Computed values

rev-vdW-DF2//r2SCAN+rVV10 predicts that the reaction PH3(g) → PH2* + H* (dissociative adsorption) at two neighbouring rebonded atoms at a step's foot (bare Si and bare Si) on otherwise H-saturated Si(001)(2×1) containing rebonded SB steps (4.73 nm² surface cell) (remark: not checked against measurements) has an adsorption energy before reaction (negative if bound) of -1.06 eV and a reaction energy relative to the separated reactants of -2.56 eV.

RPBE//r2SCAN+rVV10 predicts that the reaction BH3(g) → BH2* + H* (dissociative adsorption) at the two atoms of one dimer (bare Ge and bare Ge) on otherwise H-covered Si(001) with a (2×1) reconstruction (2.36 nm² surface cell) (remark: not checked against measurements) has an adsorption energy before reaction (negative if bound) of -1.04 eV and a reaction energy relative to the separated reactants of -1.20 eV.

ωB97M-V//r2SCAN+rVV10 with a CCSD(T) cluster correction predicts that the ligand transfer F* + Si(CH3)4 → CH3* + SiF(CH3)3, which hands CH3 to a top Si atom (originally bonded to 3 O and 1 F) on (101) surface of α-cristobalite SiO₂ with 4.9 F/nm² (1.63 nm² surface cell) (remark: not checked against measurements) has an adsorption energy before reaction (negative if bound) of -0.36 eV, an energy change of reaction, separated reactants to products after desorption of -0.23 eV, an energy of the adsorbed product state with respect to the separated reactants of -0.60 eV and an energy change on desorption of the gaseous product of 0.37 eV.

HSE06-D3(BJ)//r2SCAN+rVV10 with a ωB97M-V cluster correction predicts that the etch step (*N)ZrF3 + HF(g) → *NH + ZrF4(g) (HF breaking the last Zr-N back bond; once the site has reacted with 2 HF; Zr in place of the reacting Si atom; the site also has a dative bond to *NH2) on NH₂/NH-terminated β-Si₃N₄(0001) (6.0 NH₂/nm², 6.0 NH/nm²) (1.50 nm² surface cell) (remark: not checked against measurements; a lower adsorbed state, with the proton already passed, may exist) has a reactant adsorption energy (negative if bound) of -0.64 eV.

RPBE//r2SCAN+rVV10 gives the reaction H2O(g) → OH* + H* (dissociative adsorption) at the two atoms of one dimer (bare Ge and bare Ge) on clean Ge(001)-(2×1) surface (2.56 nm² surface cell) (remark: not checked against measurements) an adsorption energy before reaction (negative if bound) of -0.19 eV and a reaction energy relative to the separated reactants of -0.62 eV.

ωB97M-V//r2SCAN+rVV10 predicts that the reaction SiMe3(NMe2) → SiMe3* + NMe2* (dissociative adsorption) on bare AlN(10-10) (0.93 nm² cell) (remark: not checked against measurements) has an adsorption energy before reaction (negative if bound) of -2.05 eV and a reaction energy relative to the separated reactants of -2.84 eV.